At the r2SCAN+rVV10 level, CoCp2 adsorbed on hydroxylated α-Al2O3(0001), with 15.3 bridging OH per nm² (not dissociated, surface concentration 0.73E14 cm-2) (remark: not checked against measurements) shows a binding energy to the surface (negative if bound) of -0.75 eV.

At the r2SCAN+rVV10 level, SiMeCl3 adsorbed on bare Si(100), with buckled dimers (p(2×2)) (not dissociated, surface concentration 0.85E14 cm-2) (remark: this method missed its lab check; at best metastable, as a reacted form is lower in r2SCAN+rVV10) shows a binding energy to the surface (negative if bound) of -0.48 eV.

At the ωB97M-V//r2SCAN+rVV10 level, F2 over fluorinated m-HfO2(001) (7.6 F_br per nm²) (not dissociated, surface concentration 0.95E14 cm-2) (remark: not checked against measurements; one of several forms of this termination; the surface is metastable, as it has a lower form; at best metastable, as a reacted form is lower in r2SCAN+rVV10) shows a binding energy to the surface (negative if bound) of -0.25 eV.

At the ωB97M-V//r2SCAN+rVV10 level, Mo(CO)6 on the siloxane-terminated α-quartz SiO2(0001) surface (not dissociated, surface concentration 0.70E14 cm-2) (remark: not checked against measurements) shows a binding energy to the surface (negative if bound) of -0.40 eV.